{"formula": "wurtzite GaN with Be replacing Ga at the 180° domain wall on (21-30)", "case": "IDB* inversion domain boundary, kinks every 2½ unit cells, wall step by motion of these kinks, defect charge -1, 1 defect per 87 Å² of wall", "xc": "PBEsol on r2SCAN+rVV10 geometries", "remark": "not checked against measurements; uncorrected for its images' field, which can attract the wall", "domain-wall step barrier through the defect, easier direction [eV]": 1.057, "domain-wall step barrier through the defect, harder direction [eV]": 1.058, "overall activation energy for the domain wall to cross the defect, easier direction [eV]": 1.222, "ΔE_barrier for the DW to pass the defect, overall, harder direction [eV]": 1.222}
{"formula": "Zn in place of Ga at the 180° domain wall on (21-30) in wurtzite GaN", "case": "an IDB* with a kink every 2½ cells, whose step moves those kinks, charge -1, one defect per 87 Å² of wall", "xc": "r2SCAN+rVV10", "remark": "not checked against measurements; uncorrected for its images' field, which can attract the wall", "domain-wall step barrier through the defect, easier direction [eV]": 1.068, "domain-wall step barrier through the defect, harder direction [eV]": 1.070, "overall activation energy for the domain wall to cross the defect, easier direction [eV]": 1.246, "ΔE_barrier for the DW to pass the defect, overall, harder direction [eV]": 1.292}
{"formula": "wurtzite AlN with Ti replacing Al at the 180° domain wall on (10-10)", "case": "zigzag IDB* wall, defect charge q = +1, A_wall = 185 Å² per defect, flat-wall switching path", "xc": "r2SCAN+rVV10", "remark": "not checked against measurements; uncorrected for its images' field, which can attract the wall", "domain-wall step barrier through the defect, easier direction [eV]": 5.565, "domain-wall step barrier through the defect, harder direction [eV]": 5.595, "overall activation energy for the domain wall to cross the defect, easier direction [eV]": 6.095, "ΔE_barrier for the DW to pass the defect, overall, harder direction [eV]": 6.099}